DFT results

LaIrGe3 (space group #107), point defect Si_Ge (4-fold site), Si doping level: 6.67% by DFT-r2SCAN => density of states within about 0.4 eV of the Fermi level 0.286 states/eV per atom
Ni4Al2BiSb (space group #6) by WC => density of states within about 0.4 eV of the Fermi level 0.417 states/eV per atom
HfZr2N3 (space group #164), point defect C_N (next to 6 Zr), C doping level: 16.7% by DFT-r2SCAN => density of states within about 0.4 eV of the Fermi level 0.279 states/eV per atom
delta-TiH2 (space group Fm-3m) by optB88-vdW => density of states within about 0.4 eV of the Fermi level 0.481 states/eV per atom
HfTa3C4 (space group #221), point defect B_C (next to 2 Hf and 4 Ta), substitution level 1/16 by DFT-r2SCAN (remark: doubtful) => density of states within about 0.4 eV of the Fermi level 0.288 states/eV per atom
Co7Al9 (space group #221), point defect Al_Co⁰ (site 2 of 3), supercell size: 32 atoms by DFT (LDA) => density of states within about 0.4 eV of the Fermi level 0.514 states/eV per atom, spin polarisation near the Fermi level 5.32 %, net spin moment of the cell 3.355 μB, largest spin moment on one atom 0.405 μB
ordered Sn0.5Ge0.5 (space group #69), (001) biaxial strain, ε∥ = +3% by DFT-PBE => density of states within about 0.4 eV of the Fermi level 0.468 states/eV per atom
WSiC2 (space group #156), point defect Si_W⁰ (site 1 of 2), supercell size: 32 atoms by vdW-DF-C09 => density of states within about 0.4 eV of the Fermi level 0.312 states/eV per atom
B2 CoFe by DFT-PBE (remark: doubtful) => density of states within about 0.4 eV of the Fermi level 0.636 states/eV per atom, spin polarisation near the Fermi level -52.96 %
ordered NiSn0.25Si0.75 (space group #25) by DFT (LDA) => density of states within about 0.4 eV of the Fermi level 0.332 states/eV per atom
SnTiSe4, In substituting for Sn in a sheet, 16.7% In by DFT (LDA) => density of states within about 0.4 eV of the Fermi level 0.329 states/eV per atom
MgHfB4 (space group Pmmm), Li substituting for Mg, 1 in 4 by DFT-r2SCAN => density of states within about 0.4 eV of the Fermi level 0.214 states/eV per atom
Pt3NiAl4 (space group #146), point defect Zn_Ni, substitution level 1/4 by DFT-PBEsol => density of states within about 0.4 eV of the Fermi level 0.150 states/eV per atom
ZrTiN2 (space group R-3m), neutral N interstitial, 28-atom cell by DFT-PBEsol => density of states within about 0.4 eV of the Fermi level 0.347 states/eV per atom
ZrSnTe4, point defect v_Te⁰ (next to 2 Sn and 1 Zr) in a sheet, supercell size: 36 atoms by DFT-PBEsol => density of states within about 0.4 eV of the Fermi level 0.402 states/eV per atom
Nb2CS2, point defect P_S in a sheet, P doping level: 12.5% by DFT-PBEsol => density of states within about 0.4 eV of the Fermi level 0.282 states/eV per atom